- Hf2Ta2S5Se3 (P3m1), neutral Se-on-S antisite (site 5 of 5), 36-atom cell, from the pure elements: PET-OMat-S (machine-learned potential) (remark: doubtful: it includes the strain energy of another functional's geometry) formation energy 0.33 eV
- V₅Si (#65): optB88-vdW density of states within about 0.2 eV of the Fermi level 0.983 states/eV per atom
- TiNb₄TaC₆ (#1), neutral vacant carbon site (Vac_C) (next to 4 Nb and 2 Ti), 36-atom cell, from the pure elements: r2SCAN+SOC (remark: doubtful: it includes the strain energy of another functional's geometry) formation energy 0.46 eV
- Ba₂Au (#141), platinum substituting for gold (Pt_Au), 1 in 8: SG4 density of states within about 0.4 eV of the Fermi level 0.819 states/eV per atom
- KThCuS₃ (#63), neutral vacant thorium site (Vac_Th), 36-atom cell, from the pure elements: DFT-r2SCAN formation energy 10.26 eV
- Cs₃KCl₄ (#65), neutral vacant potassium site (Vac_K), 32-atom cell, from the pure elements: DFT-PBEsol formation energy 5.07 eV
- L12 TiIr3 (Pm-3m), Ta substituting for Ti, 1 in 8: optB88-vdW (remark: doubtful: it includes the strain energy of another functional's geometry) substitution energy 0.03 eV
- Sr3Ta2TiO9 (P-3m1): DFT-HSE06 density of states within about 0.4 eV of the Fermi level 0.198 states/eV per atom
- MnPd₃Zn₄ (#123): BEEF-vdW density of states within about 0.4 eV of the Fermi level 0.448 states/eV per atom, spin polarisation near the Fermi level -19.01 %, largest spin moment on one atom 3.327 μB
- Ta₄WC₅ (#139): MS0 calculated band gap 0.00 eV
- Sr₂Pd₂Ga (#43), (1 0 0) face, 5.1 Å film: DFT-HSE06 (remark: doubtful: it includes the strain energy of another functional's geometry) surface energy 0.83 J/m2
- copper(II) tantalate (#44), titanium substituting for tantalum (Ti_Ta), 1 in 8: DFT-r2SCAN net spin moment of the cell 3 μB, largest spin moment on one atom 0.673 μB
- KFeMo₂O₈ (#164), (101̄0) face, 4.9 Å film: DFT-HSE06 (remark: doubtful: the cell's symmetry or starting geometry may have kept it from a lower structure) mean distance to the nearest neighbour 1.798 Å, distance between the film's outermost nuclei 3.309 Å, shortest distance between two atoms 1.697 Å
- AsP3, Se substituting for As in a sheet, 1 in 12: DFT-r2SCAN (remark: doubtful) electron affinity 4.50 eV
- Ti4FeZn (P4/mmm), neutral Fe vacancy, 24-atom cell: DFT-HSE06 density of states within about 0.4 eV of the Fermi level 0.551 states/eV per atom
- Ti₅Ru₃ (#123), (1 1 0) face, 6.5 Å film: SOGGA density of states within about 0.2 eV of the Fermi level 0.878 states/eV per atom